Calculated properties

TM gives La2Rh4GaAs3 [C222] an average DOS within approximately ±0.4 eV of the Fermi level of 0.652 states/eV per atom. TM predicts that tetragonal La<sub>2</sub>Pt<sub>4</sub>AuSn<sub>3</sub> [P-4m2, No. 115] has an average DOS within approximately ±0.4 eV of the Fermi level of 0.602 states/eV per atom. DFT-PBEsol predicts that orthorhombic MgZr<sub>2</sub>N<sub>3</sub> [Pnma, No. 62] has an average DOS within approximately ±0.4 eV of the Fermi level of 0.168 states/eV per atom, a modulus of rigidity (Hill average) of 167.2 GPa, a Young's modulus (Voigt–Reuss–Hill average) of 404.1 GPa, a ν<sub>H</sub> of 0.208, a polycrystalline longitudinal sound velocity of 8.661 km s⁻¹ and a S-wave velocity of the polycrystalline material of 5.257 km s⁻¹. DFT (r2SCAN) gives a fluorine substitutional on boron in hexagonal Pt<sub>2</sub>B [P6<sub>3</sub>/mmc, No. 194] (1 out of 8) an average DOS within approximately ±0.4 eV of the Fermi level of 0.426 states/eV per atom. hybrid DFT (HSE06) gives a neutral gold vacancy (next to 12 Au) in monoclinic Au<sub>6</sub>ZnGa [C2/m, No. 12] (32 atoms per supercell) (remark: doubtful) an average DOS within approximately ±0.4 eV of the Fermi level of 0.216 states/eV per atom. DFT-PBEsol gives a neutral manganese-on-palladium antisite defect (next to 2 Fe, 2 Mn, 6 Ni and 2 Pd) in orthorhombic Mn<sub>2</sub>FePd<sub>3</sub>Ni<sub>6</sub> [Amm2, No. 38] (24 atoms per supercell) an average DOS within approximately ±0.4 eV of the Fermi level of 0.933 states/eV per atom, a spin polarization ratio near the Fermi energy of -8.27 %, a total spin moment per cell of 32.18 μ_B and a maximum spin magnetic moment on a single atom of 3.474 μ_B. r2SCAN+SOC gives Zr5Sn3 [P63/mcm] an average DOS within approximately ±0.4 eV of the Fermi level of 0.584 states/eV per atom. r2SCAN+rVV10 predicts that a lead substitutional on iron in orthorhombic CoCrFeO<sub>4</sub> [Imma, No. 74] (1 out of 4) (remark: not the ground state) has an average DOS within approximately ±0.4 eV of the Fermi level of 0.220 states/eV per atom, a spin polarization ratio near the Fermi energy of -31.91 %, a total spin moment per cell of 38.11 μ_B and a maximum spin magnetic moment on a single atom of 3.868 μ_B. r2SCAN+SOC gives Hf substituting for Nb in a sheet of Nb3Br8 (1 in 9) (remark: doubtful: the average over energy may be far from the value at the Fermi level itself, and can even change the other way) an average DOS within approximately ±0.4 eV of the Fermi level of 0.222 states/eV per atom. hybrid DFT (HSE06) gives rhombohedral AgMnSe<sub>2</sub> [R3m, No. 160] (remark: not the ground state) an average DOS within approximately ±0.4 eV of the Fermi level of 0.285 states/eV per atom, a spin polarization ratio near the Fermi energy of 98.74 % and a maximum spin magnetic moment on a single atom of 4.177 μ_B. DFT (r2SCAN) predicts that a lithium substitutional on palladium in cubic ErPdCu<sub>4</sub> [F-43m, No. 216] (1 out of 4) has an average DOS within approximately ±0.4 eV of the Fermi level of 0.734 states/eV per atom, a spin polarization ratio near the Fermi energy of -34.92 %, a total spin moment per cell of 12.51 μ_B and a maximum spin magnetic moment on a single atom of 2.931 μ_B. DFT (r2SCAN) gives rhombohedral Sn<sub>2</sub>Te<sub>3</sub> [R-3m, No. 166] an average DOS within approximately ±0.4 eV of the Fermi level of 0.473 states/eV per atom. hybrid DFT (HSE06) gives a neutral Hf vacancy in HfNb2AlC2 [P63/mmc] (48-atom cell) an average DOS within approximately ±0.4 eV of the Fermi level of 0.240 states/eV per atom. DFT (LDA) gives TiFePt2 [P4/mmm] an average DOS within approximately ±0.4 eV of the Fermi level of 0.661 states/eV per atom, a spin polarization ratio near the Fermi energy of -69.46 % and a maximum spin magnetic moment on a single atom of 2.161 μ_B. vdW-DF2 predicts that tetragonal MgLa<sub>2</sub>Rh<sub>3</sub>Ge<sub>4</sub> [P-4m2, No. 115] has an average DOS within approximately ±0.4 eV of the Fermi level of 0.641 states/eV per atom. DFT (r2SCAN) gives Mg2RuCoSb2 [C2/c] an average DOS within approximately ±0.4 eV of the Fermi level of 0.487 states/eV per atom, a spin polarization ratio near the Fermi energy of 2.93 % and a maximum spin magnetic moment on a single atom of 0.832 μ_B. optB88-vdW predicts that a neutral phosphorus vacancy (next to 3 Al and 1 In) in trigonal In<sub>3</sub>AlN<sub>2</sub>P<sub>2</sub> [P3m1, No. 156] (32 atoms per supercell) has an average DOS within approximately ±0.4 eV of the Fermi level of 0.142 states/eV per atom. DFT (r2SCAN) predicts that an antimony substitutional on niobium in cubic Rb<sub>2</sub>NbCl<sub>6</sub> [Fm-3m, No. 225] (1 out of 4) (remark: doubtful: the average over energy may be far from the value at the Fermi level itself, and can even change the other way) has an average DOS within approximately ±0.4 eV of the Fermi level of 0.626 states/eV per atom. r2SCAN+SOC gives a neutral silver-on-zinc antisite defect (next to 12 Zn) in orthorhombic HfAgZn<sub>14</sub> [Amm2, No. 38] (32 atoms per supercell) an average DOS within approximately ±0.4 eV of the Fermi level of 0.277 states/eV per atom. DFT (LDA) predicts that a hafnium substitutional on niobium (site 2 of 2) in rhombohedral Ta<sub>2</sub>Nb<sub>2</sub>TiC<sub>5</sub> [R3m, No. 160] (1 out of 8) has an average DOS within approximately ±0.4 eV of the Fermi level of 0.327 states/eV per atom. HISS predicts that a neutral platinum vacancy (site 2 of 2) in orthorhombic RuPt<sub>4</sub>NiGe<sub>4</sub> [Amm2, No. 38] (30 atoms per supercell) has an average DOS within approximately ±0.4 eV of the Fermi level of 0.328 states/eV per atom. hybrid DFT (HSE06) predicts that Ir3Pt2Ni [P-1] has an average DOS within approximately ±0.4 eV of the Fermi level of 0.827 states/eV per atom. DFT (r2SCAN) gives triclinic Ru<sub>6</sub>Co<sub>8</sub>CuAg [P1, No. 1] an average DOS within approximately ±0.4 eV of the Fermi level of 0.963 states/eV per atom, a spin polarization ratio near the Fermi energy of -25.10 % and a maximum spin magnetic moment on a single atom of 1.941 μ_B. DFT (r2SCAN) gives La8GeTe4S3 [R-3m] an average DOS within approximately ±0.4 eV of the Fermi level of 0.456 states/eV per atom.